ordered Ge1.5Sn1.5N4 (space group Pm)
functional: PET-OMat-S (machine-learned potential)
lowest optical phonon at the zone centre (negative if imaginary): -118.0 cm⁻¹

HfZrO4 (space group P-4m2), +1.5% biaxial strain in the (001) plane, other dimensions held
functional: DFT (LDA)
lowest optical phonon at the zone centre (negative if imaginary): 80.07 cm⁻¹